Simulation summary

At the PBEsol on r²SCAN geometries level, copper impurity atoms dissolved in ruthenium aluminide [Pm-3m] (rich conditions defined by equilibrium with the elemental solids or by vacancy formation energies falling to zero, other intermetallic or compound phases disregarded) (remark: the same calculation in r2SCAN missed its lab check; this route is in doubt) shows a Ru-rich equilibrium activation enthalpy of diffusion via V_Ru, with its most stable site as the zero of energy of 4.07 eV, an equilibrium activation energy for diffusion by the Al vacancy mechanism, relative to its most stable site (Ru-rich limit) of 6.42 eV, an equilibrium activation energy for diffusion by the Ru vacancy mechanism, relative to its most stable site (Al-rich limit) of 2.82 eV and an Al-rich equilibrium activation enthalpy of diffusion via V_Al, with its most stable site as the zero of energy of 10.17 eV. According to optB86b-vdW on r²SCAN geometries, aluminum impurity atoms dissolved in RuTi intermetallic [Pm-3m] (rich conditions defined by equilibrium with the elemental solids or by vacancy formation energies falling to zero, other intermetallic or compound phases disregarded) (remark: the same calculation in r2SCAN missed its lab check; this route is in doubt) has a Ru-rich equilibrium activation enthalpy of diffusion via V_Ru, with its most stable site as the zero of energy of 9.61 eV, an equilibrium activation energy for diffusion by the Ti vacancy mechanism, relative to its most stable site (Ru-rich limit) of 4.74 eV, an equilibrium activation energy for diffusion by the Ru vacancy mechanism, relative to its most stable site (Ti-rich limit) of 5.20 eV and a Ti-rich equilibrium activation enthalpy of diffusion via V_Ti, with its most stable site as the zero of energy of 6.44 eV.